First-principles data

crystal; system; method; remark; energy relative to the rock-salt phase [meV per formula unit]
wurtzite MgO with 2 Be for Mg in 16 formula units; lowest arrangement found, stress-free; HSE06 on r²SCAN+rVV10 geometries; "not checked against measurements; the wurtzite cell's phonons weren't tested"; 35.5
wurtzite MgO with 6 Be for Mg in 16 formula units; lowest arrangement found, stress-free; HSE06 on r²SCAN+rVV10 geometries; "not checked against measurements; the rock-salt cell is probably only metastable; the rock-salt cell is far from its ideal form; the wurtzite cell's phonons weren't tested"; -76.5
wurtzite MgO; stress-free; DFT-PBEsol; "not checked against measurements; the wurtzite cell's phonons weren't tested"; 132.8